Simulation summary

- diamond cubic Si [Fd-3m, #227], Sn on a lattice site adjacent to Se on a lattice site, net spin 0 μB at charge +2 and 1 μB at charge +1: HSE E(+/2+) - E_VBM 0.60 eV, E_CBM - E(+/2+) 0.54 eV
- rhombohedral perovskite AlLaO3, Ga substitutional on La: r²SCAN with HSE06 band edges + a polaron self-interaction correction (remark: r2SCAN misplaces the host's 4f levels; a charge may not be stable; the host's gap may be too narrow; the carriers probably lie mostly on the host's atoms) E(0/+) - E_VBM 0.56 eV, E_CBM - E(0/+) 4.75 eV
- ferroelectric NbLiO3, Cd substitutional on Nb: G0W0@r²SCAN + r²SCAN relaxation energies (remark: a charge may not be stable; the host's gap is unsure; the carriers probably lie mostly on the host's atoms; a doubtful quasiparticle; not converged with the cell's size; not checked against measurements) E(+/2+) - E_VBM 0.68 eV
- hexagonal GeO2, Cu interstitial defect: DD-RSH-CAM (remark: a lower state may be missing; less sure for a partly filled d or f shell; the carriers may be the host's own; a charge may not be stable; the host's gap may be too wide; this method missed its lab check) E(2+/3+) - E_VBM 0.59 eV
- β-Ga2O3, vacant O site adjacent to a Sn substitutional on Ga, on the Ga site with 6 O neighbours at a mean 2.00 Å and the O site with 4 Ga neighbours at a mean 2.01 Å, net spin 1 μB at charge +2 and 0 μB at charge +1, in a metastable form at charge +2 and +1: DD-r²SCAN (remark: one charge is never the lowest (negative U); the pair isn't bound at some charges) E(+/2+) - E_VBM 3.28 eV, E_CBM - E(+/2+) 2.26 eV
- cubic ordered Mg0.75Cd0.25Te [P-43m, #215], P substitutional on Mg, an ordered alloy: HSE (remark: spin-orbit coupling matters here, and is left out; the host's gap may be too narrow) E(+/2+) - E_VBM 0.31 eV, E_CBM - E(+/2+) 2.44 eV, E(0/+) - E_VBM 1.54 eV, E_CBM - E(0/+) 1.21 eV, E(-/0) - E_VBM 1.93 eV, E_CBM - E(-/0) 0.82 eV
- 4H-SiC, vanadium substitutional on Si adjacent to a S substitutional on C, in its lowest form at each charge: r²SCAN (remark: not checked against measurements) E(+/2+) - E_VBM 0.75 eV, pressure dependence of the (+2/+1) level above EV, d(ET − EV)/dP 8 meV/GPa, d[EC − ε(+2/+1)]/dP -6 meV/GPa
- ordered Hf0.5Zr0.5O2 [Pc, #7], F substitutional on O, on the O site with 1 Hf + 2 Zr neighbours at a mean 2.11 Å, net spin 0 μB at charge +1 and 1 μB at charge 0, in a metastable form at charge +1: DD-r²SCAN E(0/+) - E_VBM 5.64 eV, E_CBM - E(0/+) 0.69 eV
- zinc-blende GaSb [F-43m, #216], Pb substitutional on Ga: G0W0@r²SCAN + r²SCAN+rVV10 relaxation energies (remark: an unsure finite-size correction; spin-orbit coupling matters here, and is left out; not converged with the cell's size; not checked against measurements) E(0/+) - E_VBM 0.88 eV
- zinc-blende BN, Mg substitutional on B, in its lowest form at each charge: HSE (remark: not checked against measurements) E(-/0) - E_VBM 0.59 eV, pressure dependence of the (0/-1) level above EV, d(ET − EV)/dP 1 meV/GPa, d[EC − ε(0/-1)]/dP 2 meV/GPa
- rhombohedral Sb2Te3 [R-3m, #166], B substitutional on Te, on the 6c site with 3 Sb neighbours at a mean 3.00 Å: r²SCAN+rVV10 with HSE06 band edges (remark: an unsure finite-size correction; spin-orbit coupling matters here, and is left out; a charge may not be stable; this method missed its lab check) E(3-/-) - E_VBM 0.39 eV, E_CBM - E(3-/-) 0.04 eV
- orthorhombic Si2N2O [Cmc2_1, #36], vanadium substitutional on Si, in its lowest form at each charge: HSE (remark: not checked against measurements) E(0/+) - E_VBM 1.61 eV, pressure dependence of the (+1/0) level above EV, d(ET − EV)/dP 25 meV/GPa, d[EC − ε(+1/0)]/dP 33 meV/GPa
- 1T-HfSe2 (monolayer, free-standing), defect: Pt adatom: r²SCAN+rVV10 + spin-orbit coupling (remark: such values missed their lab check) E(-/0) - E_VBM 0.82 eV, E_CBM - E(-/0) -0.04 eV, (0/-1) charge transition level relative to the vacuum level -4.89 eV
- cubic ordered AlSb0.125As0.875 [F-43m, #216], C substitutional on Al, an ordered alloy, on the 16e site with 3 As + 1 Sb neighbours at a mean 2.49 Å: r²SCAN with HSE06 band edges (remark: a charge may not be stable; this method missed its lab check) E(-/0) - E_VBM 1.57 eV, E_CBM - E(-/0) 0.09 eV
- wurtzite ZnO [P6_3mc, #186], Re substitutional on Zn, net spin 1 μB at charge +4 and 2 μB at charge +3: r²SCAN (remark: an unsure charge correction; one charge would lose its carrier to a band; this method missed its lab check) E(3+/4+) - E_VBM -0.58 eV, E_CBM - E(3+/4+) 1.84 eV
- beta-Si3N4, H interstitial defect adjacent to a H interstitial defect, net spin 1 μB at charge -1 and 0 μB at charge -2, in a metastable form at charge -2: HISS (remark: one charge is never the lowest (negative U); the pair isn't bound at some charges; this method missed its lab check) E(2-/-) - E_VBM 6.10 eV, E_CBM - E(2-/-) 0.52 eV
- densified glassy SiO2 with a single Co interstitial, mean over cells' lowest sites: r²SCAN (remark: not checked against measurements; the glass is a bond-switching model; charge or spin leaves the guest in some cells; inside a band) E(2+/3+) - E_VBM -1.00 eV
- c-In2O3, H interstitial defect adjacent to a Zn substitutional on In, in its lowest form at each charge: HSE (remark: not checked against measurements) E(0/+) - E_VBM 0.41 eV, pressure dependence of the (+1/0) level above EV, d(ET − EV)/dP -13 meV/GPa, d[EC − ε(+1/0)]/dP 50 meV/GPa
- cubic ordered In0.25Al0.75As [P-43m, #215], K substitutional on Al, an ordered alloy: DD-RSH-CAM E(0/+) - E_VBM 0.38 eV, E_CBM - E(0/+) 1.88 eV, E(-/0) - E_VBM 0.81 eV, E_CBM - E(-/0) 1.44 eV, E(2-/-) - E_VBM 1.14 eV, E_CBM - E(2-/-) 1.12 eV
- alpha-Al2O3, Al self-interstitial, net spin 1 μB at charge +2 and 0 μB at charge +1: HSE (remark: one charge is never the lowest (negative U)) E(+/2+) - E_VBM 6.16 eV, E_CBM - E(+/2+) 1.96 eV
- Os substitutional at the Pt site of freestanding single-layer 1T-PtS2: HSE (remark: the defect holds the carrier little better than the perfect sheet does; such values missed their lab check) E(2-/-) - E_VBM 3.19 eV, E_CBM - E(2-/-) -0.50 eV, (-1/-2) charge transition level relative to the vacuum level -3.83 eV
- triclinic ordered GeSe0.25S0.75 [P-1, #2], As substitutional on S, an ordered alloy, on the 2i site with 3 Ge neighbours at a mean 2.44 Å: HSE (remark: a charge may not be stable; not checked against measurements) E(0/+) - E_VBM 0.11 eV, E_CBM - E(0/+) 1.53 eV, E(-/0) - E_VBM 0.23 eV, E_CBM - E(-/0) 1.41 eV
- monoclinic HfO2 [P21/c], Ca on Hf's site next to Nb on Hf's site, in its lowest form at each charge: r²SCAN (remark: not checked against measurements) E(2-/-) - E_VBM 3.63 eV, pressure dependence of the (-1/-2) level above EV, d(ET − EV)/dP 22 meV/GPa, d[EC − ε(-1/-2)]/dP -16 meV/GPa
- w-AlN, vacant Al site adjacent to a Ca substitutional on Al, net spin 1 μB at charge -1 and 2 μB at charge -2, in a metastable form at charge -2: HISS (remark: the pair isn't bound at some charges; this method missed its lab check) E(2-/-) - E_VBM 4.72 eV, E_CBM - E(2-/-) 1.90 eV